[DFT (PBEsol)] Rh2Cu5 (#2), point defect Au_Cu (next to 8 Cu and 4 Rh), 1/20 substitution: DOS within ~0.4 eV of E_F = 0.987 states/eV per atom
[r2SCAN meta-GGA] LaZnC (#12), point defect Cu_Zn, 1/8 substitution: DOS within ~0.4 eV of E_F = 0.671 states/eV per atom
[TM] Zr2GaN (#194), point defect Pb_Zr, 1/16 substitution: DOS within ~0.4 eV of E_F = 0.401 states/eV per atom
[r2SCAN+SOC] Pt2AgTe3 (P-3m1), neutral Te vacancy, 36-atom cell (remark: doubtful: the average over energy may be far from the value at the Fermi level itself, and can even change the other way): DOS within ~0.4 eV of E_F = 0.270 states/eV per atom
[r2SCAN+rVV10] Ba3Zr2TaO9 (#164), point defect Cl_O (next to 2 Zr), 1/18 substitution: DOS within ~0.4 eV of E_F = 0.215 states/eV per atom
[EV93] diiron silicide (#164): DOS within ~0.4 eV of E_F = 0.579 states/eV per atom, spin polarization near the Fermi level = 35.43 %, maximum site-projected spin moment = 2.614 μ_B
[optB86b-vdW] PtVMoSe6, point defect Mo_Se^{0} (next to 2 Mo and 1 Pt) in a sheet, periodic cell with 27 atoms: DOS within ~0.4 eV of E_F = 0.486 states/eV per atom
[WC] BaAu2GaGe (#67), point defect Sn_Ga, 1/6 substitution: DOS within ~0.4 eV of E_F = 0.475 states/eV per atom
[r2SCAN+SOC] 1T'-TaTe2 (C2/m), Se substituting for Te (site 3 of 3), 1 in 18: DOS within ~0.4 eV of E_F = 0.375 states/eV per atom
[HISS] Sc3Co2Zn3 (#189), point defect Zn_Sc^{0}, periodic cell with 24 atoms: DOS within ~0.4 eV of E_F = 0.484 states/eV per atom
[BEEF-vdW] ScPd2Cu (#69): DOS within ~0.4 eV of E_F = 0.340 states/eV per atom
[DFT-LDA] Ti3MoAl2 (#164), point defect Mo_Al^{0}, periodic cell with 54 atoms: DOS within ~0.4 eV of E_F = 0.603 states/eV per atom
[WC] Ir3PtCu4 (#12), point defect Ag_Ir (next to 8 Cu, 2 Ir and 2 Pt), 16.7% Ag doping: DOS within ~0.4 eV of E_F = 0.913 states/eV per atom
[HSE06 hybrid DFT] MoCo2Cu (#139): DOS within ~0.4 eV of E_F = 0.417 states/eV per atom, shear modulus (VRH average) = 106.4 GPa, E_VRH = 281.1 GPa, polycrystalline Poisson's ratio ν (Hill average) = 0.321, speed of sound (longitudinal, polycrystalline) = 6.348 km s⁻¹, isotropic aggregate V_S = 3.258 km s⁻¹
[DFT (PBEsol)] Ba2CuTeO6 (#139): DOS within ~0.4 eV of E_F = 0.247 states/eV per atom, spin polarization near the Fermi level = -32.39 %, maximum site-projected spin moment = 0.570 μ_B
[HSE06 hybrid DFT] Nb4GeC2Sb (P-6m2): DOS within ~0.4 eV of E_F = 0.373 states/eV per atom
[DFT (PBEsol)] Ca2ZnGa4Al3 (#115): DOS within ~0.4 eV of E_F = 0.221 states/eV per atom
[r2SCAN meta-GGA] Cu2HfAs2 (#164), point defect Cu_Hf^{0}, periodic cell with 30 atoms: DOS within ~0.4 eV of E_F = 0.272 states/eV per atom
[AM05] WAlO4 (#65), point defect In_W, 1/4 substitution (remark: doubtful: a missing or small moment may come from starting with too little spin, or none): DOS within ~0.4 eV of E_F = 0.129 states/eV per atom
[DFT-LDA] Ti3Se4 (#176), point defect N_Se (6-fold site), 12.5% N doping: DOS within ~0.4 eV of E_F = 0.588 states/eV per atom
[PBEsol+SOC] Ti3RhCo8 (P2/m): DOS within ~0.4 eV of E_F = 1.228 states/eV per atom, maximum site-projected spin moment = 1.193 μ_B, maximum absolute local orbital moment = 0.067 μ_B
[AM05] La2Ag3CuAl4 (#115): DOS within ~0.4 eV of E_F = 0.646 states/eV per atom
[r2SCAN meta-GGA] TaNb5Ga2N2 (#38): DOS within ~0.4 eV of E_F = 0.433 states/eV per atom, shear modulus (VRH average) = 101.6 GPa, E_VRH = 264.7 GPa, ΔH_mix relative to Ta3GaN (Cmcm) and Nb3GaN (Cmcm) = -3.355 meV/atom, polycrystalline Poisson's ratio ν (Hill average) = 0.302, speed of sound (longitudinal, polycrystalline) = 6.201 km s⁻¹
[r2SCAN meta-GGA] CoPdNi4 (#8), point defect Fe_Ni (site 1 of 4), 1/24 substitution: DOS within ~0.4 eV of E_F = 0.994 states/eV per atom, spin polarization near the Fermi level = -71.65 %, total magnetization of the cell = 33.13 μ_B, maximum site-projected spin moment = 3.198 μ_B
[r2SCAN+D3(BJ)] Mg2YPd3 (P4/mmm): DOS within ~0.4 eV of E_F = 0.402 states/eV per atom
[r2SCAN meta-GGA] La2Ir3AgSb4 (P-4m2): DOS within ~0.4 eV of E_F = 0.449 states/eV per atom
[BEEF-vdW] RuZnSn4 (#140), point defect Cu_Ru, 1/4 substitution (remark: doubtful): DOS within ~0.4 eV of E_F = 0.420 states/eV per atom
[LAK] Zr6GaBi2 (P-62m): DOS within ~0.4 eV of E_F = 0.395 states/eV per atom
[r2SCAN meta-GGA] U2SbN2 (#139): DOS within ~0.4 eV of E_F = 0.839 states/eV per atom, spin polarization near the Fermi level = 95.06 %, maximum site-projected spin moment = 1.608 μ_B
[r2SCAN+rVV10] YFe3Ni2 (#191), point defect V_Y^{0}, periodic cell with 36 atoms: DOS within ~0.4 eV of E_F = 0.780 states/eV per atom, spin polarization near the Fermi level = -64.13 %, total magnetization of the cell = 53.77 μ_B, maximum site-projected spin moment = 2.917 μ_B
[optPBE-vdW] LaC8 (P6/mmm): DOS within ~0.4 eV of E_F = 0.209 states/eV per atom
[r2SCAN meta-GGA] Ti8C5 (R-3m), Sn substituting for Ti (3-fold site), 1 in 16: DOS within ~0.4 eV of E_F = 0.448 states/eV per atom